crystal  space group  case  theory  remark  surface formation energy [J/m2]
cobalt copper germanide CoCu<sub>4</sub>Ge  P2<sub>1</sub>/m, no. 11  (001) facet  r²SCAN  -  1.11
Sr<sub>3</sub>SiO<sub>5</sub>(110) surface  P4/ncc, no. 130  -  r²SCAN  -  1.29
strontium neodymium gallium oxide SrNd<sub>2</sub>Ga<sub>2</sub>O<sub>7</sub>  Cc, no. 9  (100) facet  r²SCAN  may be polar  1.36
BaGeAs2O6  Pa-3  (110) surface  r²SCAN  -  0.37
TlY2Cl7  P21/c  (11-2) surface  r2SCAN+rVV10  -  0.26
magnesium gallium iodide MgGa<sub>2</sub>I<sub>8</sub>  C2/m, no. 12  (021) facet  r2SCAN+rVV10  -  0.15
molybdenum carbide Mo<sub>35</sub>C<sub>4</sub>  I4/mmm, no. 139  (001) facet  r²SCAN  -  2.03
Ge<sub>7</sub>SbO<sub>15</sub>F(112) surface  P1, no. 1  -  r²SCAN  -  0.59
strontium indium tin oxide Sr<sub>8</sub>InSn<sub>7</sub>O<sub>24</sub>  P-1, no. 2  (100) facet  r²SCAN  -  1.21
ZnIn16Al14SiP32  P1  (110) surface, another cut  r2SCAN+rVV10  -  1.01
intermetallic ScCu<sub>24</sub>Al<sub>7</sub>(100) surface  Pm-3m, no. 221  -  r²SCAN  -  1.63
Li<sub>3</sub>Ti<sub>3</sub>Ta<sub>5</sub>Ir<sub>8</sub>Si<sub>8</sub>(101) surface  Pmm2, no. 25  -  r²SCAN  may be polar  2.09
LaSc2TlN  P4/mmm  (100) surface  r²SCAN  -  1.06
intermetallic Pt<sub>8</sub>Be(301) surface  I4/mmm, no. 139  -  r²SCAN  -  1.65
rhodium gold antimonide Rh<sub>4</sub>AuSb<sub>12</sub>  Im-3, no. 204  (110) facet  r²SCAN  -  0.80
Co2O3  R-3c  (10-14) surface, no spin  r2SCAN+U  -  2.73